DFT results

With LAK on r2SCAN geometries, we obtain for an O atom (neighbours Zn at 1.96 Å (which has 4 O), Zn at 2.03 Å (4 O), In at 2.19 Å (6 O), In at 2.23 Å (6 O); 2.58 Å from the defect) at an O vacancy (charge +2; the missing O was bonded to 1 Ga and 2 Zn; nearest metals Zn at 2.2 Å, Ga at 2.5 Å, Zn at 2.8 Å, Ga at 3.1 Å and Ga at 3.5 Å) in amorphous InGaZnO4 (remark: such values missed their lab check; a learned potential made the glass) a ¹⁷O QCC (C_Q) of 2.34 MHz and an asymmetry ηQ of the quadrupole coupling tensor of 0.70.